First-principles data

Ba2KO7Sb2 (I4/mmm, tetragonal) by r2SCAN → shear modulus 63 GPa, elastic modulus 159 GPa
Al2CoSc (Cmcm, orthorhombic) by r2SCAN → shear modulus 59 GPa, elastic modulus 152 GPa
AlMg3Rh4 (Im-3m, cubic) by PBEsol → shear modulus 82 GPa, elastic modulus 207 GPa
AlGaSe2Si2 (P-3m1, trigonal) by r²SCAN+D4 → shear modulus 23 GPa, elastic modulus 58 GPa
ErCl3 (C2/m) by r²SCAN+rVV10 → shear modulus 7 GPa, elastic modulus 18 GPa
Al4As7Ga2LiSn (R3m, rhombohedral) by r2SCAN → shear modulus 32 GPa, elastic modulus 80 GPa
BaNa2O (P4/nmm, tetragonal) by r2SCAN → shear modulus 11 GPa, elastic modulus 28 GPa
GaAl(H2S)BrCl5·H2O (P1, triclinic) by r²SCAN+rVV10 → shear modulus 4 GPa, elastic modulus 11 GPa